Within r2SCAN, HfNb3S2 (Pmma) is found to have a net magnetization of 0.00 μ_B/atom.
Within HSE06, NbV3O4 (P4mm) is found to have a net magnetization of 0.00 μ_B/atom.
In2Ge3Sb2 (R-3m) was studied in r2SCAN+rVV10, where its net magnetization equals 0.00 μ_B/atom.
Cr2ZrO4 (I4_1/a, tetragonal) was studied in r2SCAN, where its net magnetization equals 0.00 μ_B/atom.